Task: estimate the DFT (PBEsol) result for the point defect Zn_Li in Li2O (#166) (under +1.6% of biaxial strain in the (111) plane, 1 in 16) (remark: doubtful: the moment doesn't fit the electron count, so bands are partly filled on this k-mesh).
Answer: total magnetic moment per cell 0.531 μB and largest single-site spin moment (m_max) 0.096 μB

Task: estimate the DFT-LDA result for In2PSb(11-20) (#156) (8.7 Å film).
Answer: average nearest-neighbour interatomic distance 2.572 Å, separation of the film's two opposite outermost atomic planes 7.573 Å and smallest interatomic separation 2.481 Å

Task: estimate the DFT (PBE) result for Ge substituting for Sb (6-fold site) in a sheet of Sb2Se3 (6.25% Ge).
Answer: geometric thickness (center to center of the outermost atoms) 6.051 Å, mean distance between the dopant and its 6 nearest neighbours 2.773 Å and relative change in area per atom -3.603 %

Q: What does DFT (PBE) give for the point defect O_N in ScInN2 (#166) (1 in 14) (remark: doubtful: it includes the strain energy of another functional's geometry)?
A: The substitution energy E_sub is -1.68 eV.

Q: What does PBE+D3(BJ) give for a nanosheet of W2Se3Te (#12) (1 layer)?
A: The calculated min. direct gap is 1.474 eV.

Q: What does r²SCAN+D3(BJ) give for the neutral point defect Se_Mo (site 2 of 3) in Mo2SSe3 (#187) (36-atom cell, from the pure elements)?
A: The E_form is 5.50 eV.

Q: What does PET-MAD-S 1.6 (machine-learned potential) give for In4AsP3 (P-43m)?
A: The isotropic shear modulus μ (Hill approximation) is 28.20 GPa, the Hill Young's modulus EH is 73.51 GPa, the stiffness matrix element C11 is 85.86 GPa, the stiffness matrix element C12 is 50.52 GPa, the stiffness matrix element C44 is 38.58 GPa and the polycrystalline Poisson's ratio ν (Hill average) is 0.303.

Task: estimate the DFT-LDA result for a neutral H interstitial in ZrN (P63/mmc) (under +0.8% of biaxial strain in the (0001) plane, 36-atom cell).
Answer: density of electronic states g(E) within roughly 0.4 eV on either side of the Fermi level 0.244 states/eV per atom

Task: estimate the PET-OMat-S (machine-learned potential) result for Mo2Co2Ni (#139).
Answer: atomic volume 12.8 Å³ per atom

Task: estimate the HSE06@PBE result for beta-Si3N4(0001) (7.2 Å film).
Answer: calculated energy gap 3.30 eV
Experiment gives bulk Si3N4 (amorphous) a band gap of 5.0 eV (approximate value).

Task: estimate the DFT (PBEsol) result for LaAu3(0001) (#194) (9.4 Å film) (remark: doubtful).
Answer: density of electronic states g(E) within roughly 0.2 eV on either side of the Fermi level 0.399 states/eV per atom

Task: estimate the r2SCAN meta-GGA result for Al4PAsSb2(010) (#8) (6.2 Å film).
Answer: E_surf 0.73 J m-2

Task: estimate the SCAN result for the point defect Sb_C in wurtzite SiC (1 in 24) (remark: doubtful: it includes the strain energy of another functional's geometry).
Answer: substitution energy E_sub 8.46 eV

Task: estimate the DFT (PBEsol) result for ZrTa5C6 (#164).
Answer: stiffness matrix element C33 573.7 GPa, stiffness matrix element C44 263.5 GPa and polycrystalline Poisson's ratio ν (Hill average) 0.218

Q: What does DFT (PBE) give for a nanosheet of Sn4SeS3 (#6) (2 layers)?
A: The reciprocal of the direction-averaged inverse hole effective mass is 0.244 m0.

Q: What does DFT-LDA give for the neutral point defect V_Ge (site 6 of 7) in SnGe7 (#156) (32-atom cell, Sn-rich) (remark: doubtful: it includes the strain energy of another functional's geometry)?
A: The E_form is 2.43 eV.

Q: What does HSE06@PBE give for Zn2SSe(10-10) (#186) (6.8 Å film)?
A: The calculated energy gap is 2.76 eV.

Q: What does PBE+D3 give for Al10Ga2C3 (#5) (remark: doubtful: it includes the strain energy of another functional's geometry)?
A: The mixing energy relative to Ga4C and Al4C in the R-3m structure is -48.95 meV/atom.

Task: estimate the HSE06@PBE result for α-LiGaO2(11-20) (7.3 Å film).
Answer: IP 7.14 eV

Q: What does DFT (PBE) give for Ti2CN (#166)?
A: The density of electronic states g(E) within roughly 0.2 eV on either side of the Fermi level is 0.318 states/eV per atom.

Q: What does DFT (PBE) give for Ga substituting for Pt (next to 6 Cu and 6 Pt) in IrPt2Cu3 (P3m1) (25% Ga)?
A: The unit-cell parameter a is 2.722 Å, the cell parameter along the c axis is 12.98 Å, the mean distance between the dopant and its 12 nearest neighbours is 2.666 Å and the per-atom volume change ΔV/V0 is -0.361 %.

Q: What does DFT (PBE) give for the (100) surface of KLaTi2O6 (I-42m) (8.2 Å film) (remark: doubtful: it includes the strain energy of another functional's geometry)?
A: The E_surf is 0.85 J m-2.

Task: estimate the DFT (PBEsol) result for Ag substituting for Pt (next to 2 Co, 2 Pt and 6 Si) in CoPt2NiSi4 (Pm) (under +0.5% of biaxial strain in the (001) plane (on the ordered crystal's own axes), 25% Ag).
Answer: density of electronic states g(E) within roughly 0.4 eV on either side of the Fermi level 0.304 states/eV per atom

Q: What does PBE+D3 give for hexagonal GaTe (P63/mmc)?
A: The density of electronic states g(E) within roughly 0.2 eV on either side of the Fermi level is 0.016 states/eV per atom.

Q: What does DFT (PBEsol) give for a neutral P vacancy (next to 4 In) in In2AlP3 (P3m1) (24-atom cell) (remark: doubtful: the moment doesn't fit the electron count, so bands are partly filled on this k-mesh)?
A: The total magnetic moment per cell is 0.721 μB and the largest single-site spin moment (m_max) is 0.109 μB.

Task: estimate the DFT (PBE) result for CdTeMoO6 (#113).
Answer: effective mass of electrons 1.54 m0

Q: What does DFT (PBEsol) give for Sc4InN5(010) (#71) (4.5 Å film)?
A: The electron affinity χ is 2.93 eV.

Task: estimate the DFT (PBE) result for BaNi2As2(001) (#12) (7.9 Å film).
Answer: average nearest-neighbour interatomic distance 2.513 Å, separation of the film's two opposite outermost atomic planes 6.749 Å and smallest interatomic separation 2.310 Å

Q: What does DFT (PBE) give for TlInGeCl3I3 (#160)?
A: The density is 4.395 g/cc, the average nearest-neighbour interatomic distance is 2.700 Å, the unit-cell parameter a is 7.866 Å, the average bond length from Tl to its 12 closest atoms is 3.869 Å and the average bond length from In to its 12 closest atoms is 3.926 Å.

Task: estimate the RPBE result for FeAlF5(100) (#71) (9.0 Å film).
Answer: electron affinity χ 3.72 eV

Task: estimate the DFT-LDA result for the neutral point defect Te_i in ScTaGe2Te2 (#99) (24-atom cell).
Answer: density of electronic states g(E) within roughly 0.4 eV on either side of the Fermi level 0.405 states/eV per atom

Q: What does PBE+D3 give for a nanosheet of Bi2SSeTe (#160) (3 layers) (remark: doubtful)?
A: The IP is 5.79 eV.